Computed values

Task: estimate the DFT-PBEsol result for the band of the O-H stretch of hydrogen-bonded OH bonded to Si (one mode per cell) at the reacting site after the step O-H* + Hf(OEt)4 → O-Hf(OEt)3* + EtOH on hydroxylated (101) face of α-cristobalite SiO2 with 4.9 OH nm⁻² present as single silanols (computational cell 1.6 nm² in area) (remark: not checked against measurements; the product may have lower forms; rough, from few k-points).
Answer: infrared intensity per cell, sum of the two in-plane polarizations 1900 km/mol

Task: estimate the r2SCAN ΔSCF result for a complex of hafnium-site tantalum and a hydrogen interstitial in HZO in Pc (polar orthorhombic phase, Hf and Zr in alternate (001) planes, charge -2, atom: O with 2 Zr at 2.16 to 2.29 Å, 1 Hf at 2.23 Å and 1 Ta at 2.27 Å, 2.3 Å from the defect) (remark: such values missed their lab check).
Answer: oxygen 1s core-electron binding energy minus its value at the same site in the defect-free lattice -0.60 eV, O 1s BE shift referenced to the mean over O sites in the pristine host -0.38 eV, initial-state term of ΔEB(O 1s) (defective minus perfect crystal, same site) -0.41 eV and screening contribution to the O 1s binding-energy shift with respect to the corresponding site in the pristine crystal -0.19 eV

Q: What does PBEsol at r2SCAN's lattice give for a complex of gallium-site boron and a hydrogen interstitial in zinc-blende gallium arsenide in F-43m (charge +1, Cs symmetry, local vibrational mode: the 3rd highest of 6) (remark: the structure may be metastable in r2SCAN)?
A: The harmonic vibrational frequency (64-site supercell, single k-point) is 513 1/cm.

Q: What does hybrid DFT (HSE06) give for a regular Si-Si bond with added H and F near the interface of SiO2 on Si(001) (model 3) (z = 1.6 Å into Si, with z = 0 at interface 1) (remark: one site in one model; the passivant doesn't stay bonded at the defect; the defect moves or rebonds away from this site; not checked against measurements)?
A: The Eb relative to isolated H and F atoms (positive if bound), charge state q = +2 before and after binding is 6.84 eV.